First-principles data

crystal & symmetry & case & theory & remark & result \\
\hline
NaTiFeBiO6 & R3 & - & OFR2 & doubtful: it includes the strain energy of another functional's geometry & formation energy -1.90 eV atom⁻¹ \\
tetragonal PbHgSe2 & P-4m2, no. 115 & +1% equibiaxial strain in (110) & r2SCAN & - & volume per atom 34.6 Å3/atom \\
B2NP & P-4m2 & - & RS-DDH & - & calculated direct gap Eg,dir 2.103 eV \\
tetragonal VNb3Ta4 & P4/mmm, no. 123 & - & vdW-DF3-opt2 & - & volume per atom 17.2 Å3/atom \\
monoclinic Ru2SrS4O2 & C2, no. 5 & (001)-plane biaxial strain: +2%, cell clamped out of plane & r2SCAN & - & calculated band gap 0.00 eV \\
rhombohedral WTiTa2C3 & R3m, no. 160 & - & HSE06 & doubtful: it includes the strain energy of another functional's geometry & formation energy -0.61 eV atom⁻¹ \\
Cu2Si & R-3m & - & optB88-vdW & - & volume per atom 13.4 Å3/atom \\
Ba2TiMnSe6 & P-3m1 & +1.5% biaxial strain in the (0001) plane & PBEsol+DMFT & not the ground state & largest persistent d-electron local moment in the paramagnet 3.149 μ_B; largest equal-time local magnetic moment of any d shell 3.385 μ_B; quasiparticle mass enhancement 1.833 \\
monoclinic Ru2FeNb9 & C2/m, no. 12 & - & HSE06 & - & calculated band gap 0.00 eV \\
cubic ZnMg6Si & Pm-3, no. 200 & - & PBEsol & - & lowest zone-centre optic mode frequency (negative when imaginary) 82.53 cm⁻¹; λe-ph 0.510; mean free path of electrons at 300 K 7.551 nm \\
monoclinic Cu3AsTe2Se2 & C2, no. 5 & - & MACE-MPA-0 (machine-learned potential) & - & volume per atom 24.7 Å3/atom \\
triclinic Ga4In2NP4As & P1, no. 1 & +1% equibiaxial strain in (100) & PBEsol & - & E_strain 1.850 meV atom⁻¹; average in-plane stress (tensile positive) 1.444 GPa \\